First-principles data

At the Eliashberg theory (on r2SCAN's linear response, with PBEsol's spin-orbit correction) level, Ge2 Pa1 in Cmmm, orthorhombic (spin-orbit: if heavy) shows an intrinsic coherence length ξ0 of 167 nm and a r2SCAN λ⟨ω²⟩ with spin-orbit correction where applied of 134 meV².